When Gd3ScO (Pm-3m) (at 4.5 GPa) is calculated with HSE (remark: not the ground state), the V/N is 23.3 Å³/atom. We ran r2SCAN+D3(BJ) on K2NiF4-type Rb2MgF4 (I4/mmm) (+2% uniaxial strain along [100]) and found that its calculated smallest direct gap is 7.526 eV. When MgYAu2Hg2 (P-3m1) is calculated with HSE12s, the calculated electronic band gap is 0.00 eV. When Hf2Zr4BC3 (C2) is calculated with r²SCAN, the density of states within about 0.4 eV of the Fermi energy is 0.411 states/eV per atom, the max. Γ phonon freq. (computed cell) is 609.3 cm-1 and the ΔH_mix relative to HfZr2C2 (Immm) and HfZr2B2 (Immm) is -4.248 meV/atom. We ran PET-OMat-S (machine-learned potential) on Föppl-structure LiO (+1.6% biaxial strain in the (0001) plane) and found that its mean phonon thermal conductivity κph at a temperature of 300 K is 3.998 W m⁻¹ K⁻¹, its κph(300 K) perpendicular to the c axis is 4.111 W m⁻¹ K⁻¹, its lattice thermal conductivity parallel to c (300 K) is 3.772 W m⁻¹ K⁻¹ and its orientation-averaged phonon thermal conductivity at 300 K for isotopically pure material is 4.025 W m⁻¹ K⁻¹. We ran r²SCAN on ZrO2 (C2/m) (on the lattice of TiO2) (remark: without LO-TO splitting) and found that its highest phonon wavenumber at q = 0 (without LO–TO splitting) is 1016 cm-1. Measurements on unstrained ZrO2 (monoclinic, P21/c) find a highest zone-centre phonon of 757 cm⁻¹ (highest Raman-active mode, Raman spectroscopy). We ran SCAN on Ta3W5 (Im-3m) and found that its V/N is 16.2 Å³/atom. We ran SevenNet-0 (machine-learned potential) on Y3NiGa3Si2 (P-62m) and found that its formation energy from the elements is -0.70 eV/atom. We ran MACE-MPA-0 (machine-learned potential) on Pt5SiAs (P4/mmm) (remark: doubtful: the cell is unstable against strain in DFT) and found that its G_Hill is 29.39 GPa, its Young's modulus (Voigt–Reuss–Hill average) is 84.39 GPa, its stiffness matrix element C11 is 236.0 GPa, its stiffness matrix element C12 is 230.5 GPa, its stiffness matrix element C13 is 186.8 GPa and its stiffness matrix element C33 is 290.1 GPa. We ran WC on Mg2PtCu (I4/mmm) (on the lattice of Mg2PtPd) and found that its calculated electronic band gap is 0.00 eV. When AuCa (Cmcm) is calculated with HSE, the V/N is 28.8 Å³/atom. When Na2ScAsS4 (P2/m) is calculated with HSE, the polycrystalline transverse sound velocity is 3.461 km s⁻¹ and the Debye temperature (elastic) is 419.8 K.